Computed values

Compound; Symmetry; Case; Theory; Remark; Result
B out-diffusion at the Al/Rh-terminated RhAl(110) surface; -; 1.3 B atoms/nm², from its most stable site 2.15 to 4.3 Å deep to that up to 2.15 Å deep; RPBE on rescaled rev-vdW-DF2 geometries; not checked against measurements; overall ΔE‡ (no ZPE correction) 0.55 eV
alpha-alumina; R-3c; Ge–Mg defect pair (Ge_Al–Mg_Al), charge -1, spin 1/2, about C3 symmetry, nucleus: Al with 6 O at 1.84 to 1.99 Å, 3.5 Å from the atom with the most spin, mean of 3 alike; PBEsol on HSE06 geometries; this charge is never the stable one; "quadrupole coupling constant CQ(²⁷Al) 2.19 MHz; atomic spin population (Voronoi partitioning) 0.003 electrons"
hydroxyl-covered wurtzite-type ZnO(0001) bearing 5.6 bridge-bonded OH groups per square nanometer; -; "C atom (in C2H6InO; bonded to 3 H and C) of the adsorbed product of the step O-InEt2* + H2O → O-InEt(OH)* + C2H6 (earlier: InEt3 binds at O-H and loses Et as C2H6), coverage 0.92 per nm²"; r2SCAN+rVV10; "the slab has an unscreened polarization field; the product may have lower forms"; "d(C–H) 1.09 Å; bond length d(C-C) 1.53 Å; vertical position with respect to the top non-H surface atom prior to adsorption 4.0 Å"
OH-terminated m-ZrO2(001) (7.5 bridging OH nm⁻²); -; "C atom (in C9H17N2Zr; bonded to H, 2 C and Zr; one of 5 alike) of the adsorbed product of the step O-H* + ZrCp(NMe2)3 → O-Zr(C5H5)(NMe2)2* + HNMe2, coverage 0.93 per nm²"; HSE06 ΔSCF on r2SCAN+rVV10 geometries; "its lab check passed, but had no case like this; the product may have lower forms"; C 1s core-level binding energy (CLBE, from the surface's pre-adsorption vacuum level, aligned to one measured peak) 289.60 eV
2-atom Ag cluster on the clean TiSi2 (C54) (001) surface; -; lowest form found, including any reaction with the surface; GGA-PBEsol; "the same calculation in r2SCAN+rVV10 missed its lab check; may include a change of the surface itself; it reacts with the surface, and a lower structure may well be missing; the thin slab distorts; the surface is metastable, as it has a lower form"; "energy gain per atom on clustering of isolated adatoms (positive if clustering is favorable) -0.30 eV; ΔE per atom relative to bulk metal 0.36 eV; mean adsorption energy per atom relative to free atoms (positive = exothermic) 2.73 eV"
zinc-blende gallium arsenide; F-43m; Si–vacancy defect pair (Si_Ga–V_Ga), charge 0, spin 1, about C1 symmetry, nucleus: As with 1 Si at 2.36 Å and 2 Ga at 2.46 to 2.48 Å, 3.9 Å from the atom with the most spin; DD-PBE0 on HSE06 geometries; "the ground state is unsure; the sign means little, as η is near 1"; CQ(⁷⁵As) 68.3 MHz
a-GaZnO (Ga:Zn = 2:1); -; Ga atom (bonded to 5 O at 1.86 to 2.15 Å), defect-free, quenched sample 5; HSE06 on r2SCAN geometries; "such values missed their lab check; a learned potential made the glass"; C_Q(⁷¹Ga) -8.4 MHz
Si(110) slab with H atoms on the remaining surface sites; -; band of the rock of GeH3 bonded to Ge (2 modes per cell) at the reacting site after the step GeH4(g) → GeH3* + H* (at two bonded surface atoms (bare Ge and bare Ge)), 1.3 nm² cell; GGA-PBEsol; "not checked against measurements; the product may have lower forms"; integrated IR absorption intensity per cell, polarised along the surface normal 1.2 km/mol
hydrolytic cleavage of the indium–arsenic bond of the InAs model compound In(OH)2(H2O)-AsH2 by H2O in an aqueous medium; -; 4 further explicit waters, in pure water, hydrolysis; PBE0-D3(BJ)/SMD//B3LYP-D4; "this method missed its lab check; in ωB97M-V/SMD it lies below a neighboring minimum, so is no barrier from that side; includes the metal's uptake of water; the metal may hold too few waters"; relative free energy of TS2 at 25 °C (In-As cleavage, separated reactants taken as zero) 49.9 kJ mol⁻¹
a-GaZnO (Ga:Zn = 1:1); -; "Ga atom (bonded to 4 O; 3.41 Å from the defect) at an O vacancy holding two H (charge 0; as two H on metals; the missing O was bonded to 2 Ga and 1 Zn; nearest metals Ga at 1.8 Å, Ga at 1.9 Å, Zn at 2.4 Å, Zn at 2.6 Å and Ga at 3.4 Å)"; LAK on r2SCAN geometries; "such values missed their lab check; a learned potential made the glass; includes a lasting rearrangement of the glass"; C_Q(⁷¹Ga) 23.3 MHz
interstitially incorporated Pt in amorphous WSi2; -; relaxed from the largest voids, mean over sites; r²SCAN; a learned potential made the glass; "net atomic charge of Pt at its resting site from Bader analysis -1.56 e; Pt Bader volume at the local minimum 20.5 Å³; magnetic moment of Pt at rest 0 μ_B; shortest Pt–X distance (X = any atom), relaxed geometry 2.38 Å"
SiH4* → SiH3* + H* on Ni/Si-terminated NiSi(111) with 2.6 preadsorbed PF3 per nm²; -; 1.16 nm² cell; harmonic transition-state theory on r2SCAN+rVV10//rev-vdW-DF2; the same calculation in rev-vdW-DF2 missed its lab check on clean surfaces' barriers; "lg(k_fwd/s⁻¹) at 200 °C 9.4; lg(k_fwd/s⁻¹) at 300 °C 9.8; lg(k_fwd/s⁻¹) at 400 °C 10.0; common logarithm of the rate constant of the back reaction in s⁻¹ per site, at 300 °C and unit coverages -2.9; log10 of the reactive sticking coefficient at 300 °C, neglecting site blocking by the layer -2.1"
4H-SiC(0001) with 1 ML H (one per top Si); -; reaction Si-H* + ZnEt2 → Si-ZnEt* + C2H6 (ligand exchange on a hydrogen-ended surface), 0.98 nm² cell; r2SCAN+rVV10; on the hexagonally stacked one of this polytype's two terraces; "TS bond length of the new H-C bond 1.76 Å; TS bond length of the new Zn-Si bond 2.67 Å; saddle-point distance R(Si···H) of the bond broken in the reaction 1.97 Å; saddle-point distance R(Zn···C) of the bond broken in the reaction 2.12 Å; transition-state ν_imag (lower bound) 1120 cm-1"
Ge4Se3S; P-1; Cd substituting for Ge (Cd_Ge), an ordered alloy, on the 2i site with 1 S + 2 Se neighbours at a mean 2.53 Å; HSE; a charge may not be stable; "(0/-2) level relative to the valence band maximum 1.24 eV; (0/-2) level's depth below the conduction band minimum 0.22 eV"
HCOOH adsorbed on Ru(0001) precovered with 2.9 CH2CHCH2 per nm²; -; 1.02 nm² cell; rev-vdW-DF2; this method missed its lab check on clean surfaces; "binding energy to the surface (negative if bound) -0.79 eV; adsorption energy difference from the bare surface (positive if weaker) 0.05 eV"
the Σ3 (111)[1-10] symmetric tilt grain boundary in fluorite CoSi2; -; pulled along its normal at 0 K with the lateral lattice held, 30-site bicrystal 3.8 Å across at its narrowest with boundaries 15 Å apart, 450 eV cutoff, strain counted from the clean bicrystal's length, tension positive; r²SCAN; "a lower structure of the boundary may exist; the cell has a further fault beside this boundary; not fully relaxed"; "normal component of stress at 14.25% extension 17.3 GPa; normal component of stress at 15% extension 16.0 GPa"
interstitial B at the metastable form of the coincidence interface of C54 TiSi2(001) with N-terminated TiN(111); -; one solute atom per 1.38 nm², matched at 7:19 surface cells, rotated by 4.2°, TiN strained by -3.1% and -3.6%, with a the shortest axis and c the longest; GGA-PBEsol; "the same calculation in r2SCAN missed its lab check; an idealized interface, with no sites tried inside the TiN; the clean interface may be only metastable; the fracture surfaces are metastable; may depend strongly on the coverage; the conductor would break within itself first"; ΔW_sep per solute atom (Rice-Wang), solute on the TiN fracture surface, negative for embrittlement -2.90 eV
bilayer of a-SiO2 on top of a-InGaZnO4; -; "Si atom (bonded to 3 O at 1.58 to 1.69 Å and 1 F at 1.61 Å; bonded to the added F; 0.3 Å into the amorphous SiO2 from the interface) at an O vacancy with added H and F (charge +2; 0.3 Å into the amorphous InGaZnO4 from the interface) in a stack"; PBEsol ΔSCF on HSE06 geometries; "atoms' shifts narrowly missed their lab check; one small model of the interface; includes a wider rearrangement of the stack; the frozen core made Si's shifts 12% too large in test molecules"; "Si 2p chemical shift relative to the same atom in the absence of the defect 1.39 eV; Si 2p core-level shift in the initial-state approximation, with respect to the same atom in the absence of the defect 1.15 eV; Si 2p chemical shift due to final-state effects, relative to the same atom in the defect-free system 0.24 eV"
Ti-site Ge in amorphous TiSi; -; mean over sites; PBEsol on r2SCAN geometries; "not checked against measurements; a learned potential made the glass; only 2 sites gave a value; sites were chosen for an easy hop of the host's atom"; migration energy for exchange with a neighbouring Ti vacancy 0.32 eV
amorphous In2O3 (a-In2O3); -; "O atom (bonded to 3 In; 3.13 Å from the defect) at an O vacancy (charge +2; the missing O was bonded to 3 In; nearest metals In at 2.1 Å, In at 2.2 Å, In at 2.4 Å, In at 2.8 Å and In at 3.3 Å)"; r²SCAN; "such values missed their lab check; a learned potential made the glass"; "nuclear quadrupole coupling constant C_Q of ¹⁷O 6.68 MHz; quadrupolar asymmetry 0.35"
monoclinic gallium oxide; -; C–vacancy defect pair (C_O–V_O), on the O site with 3 Ga neighbours at a mean 1.91 Å and the O site with 4 Ga neighbours at a mean 2.01 Å, net spin 1 μB at charge -1 and 0 μB at charge -2, in a metastable form at charge -2; r2SCAN + one-dimensional multiphonon theory with HSE06 coupling; "one charge is never the lowest (negative U); such values missed their lab check badly, and real capture can be far faster"; direct MPE electron capture cross section at 300 K (initial charge -1) 6.5e-19 cm²
amorphous InGaZnO4 (a-InGaZnO4); -; "Zn atom (neighbours O at 1.83, 1.86 and 1.97 Å; nearest metal Zn at 2.76 Å; 3.94 Å from the defect) at interstitial H (charge +1; as a hydroxyl; nearest metals Zn at 2.6 Å, In at 2.6 Å, Ga at 2.6 Å, In at 2.7 Å and Zn at 2.8 Å)"; r²SCAN; "not checked against measurements; a learned potential made the glass; includes a lasting rearrangement of the glass; without the cell's charged background, about 0.2 eV higher per unit of positive charge; with the core hole its sign may differ"; "ΔEB(Zn 1s, initial state) with respect to the pristine-film Zn average 0.78 eV; initial-state ΔBE(Zn 1s) vs. the same atom without the defect 0.82 eV"
HfO2(-111) (monoclinic, clean surface); -; one impact of a neutral 5 eV H atom, incident along the normal, on a line that passes 0.80 Å from O 1.2 Å below the top and 1.59 Å from Hf 1.2 Å below the top, slab at 0 K; PBEsol on r2SCAN geometries; "not checked against measurements; one trajectory, not a mean; too near zero to tell its sign"; long-term energy change, relaxed H-bearing slab and sputtered species at rest, relative to the intact slab plus the free H projectile 0.01 eV
zinc-blende aluminum arsenide; -; Cr substituting for Al (Cr_Al), charge -1, 4 unpaired electrons, no free-carrier scattering, 1e20 defects/cm³; PBEsol (partly with r2SCAN force constants) + T-matrix and Boltzmann transport; "the same calculation in r2SCAN missed its lab check on dopants that give free carriers; the defect's scattering is probably a little low; leaves out scattering by the defect's spin or reorientation; from a small supercell, whose images affect the defect strongly; sensitive to a small gap between the defect's levels"; "average phonon-defect scattering rate at 0.5 THz due to force-constant changes only 0.39 ns⁻¹; average phonon-defect scattering rate at 1 THz due to force-constant changes only 15 ns⁻¹; average phonon-defect scattering rate at 1.5 THz due to force-constant changes only 170 ns⁻¹; average phonon-defect scattering rate at 2 THz due to force-constant changes only 160 ns⁻¹; average phonon-defect scattering rate at 3 THz due to force-constant changes only 68 ns⁻¹; average phonon-defect scattering rate at 4 THz due to force-constant changes only 58 ns⁻¹"